Compound	Theory	Remark	Reaction energy at infinite separation of the adsorbed species [eV]
surface reaction CH2N_ads → HCN_ads + H_ads on single-crystal Ru(10-11)	rev-vdW-DF2	not checked against measurements	-0.27
the reaction MoCpN* → Mo(Cp)* + N* on Mo(111)	r2SCAN+rVV10//rev-vdW-DF2	this method puts whole depositions too far uphill	-0.40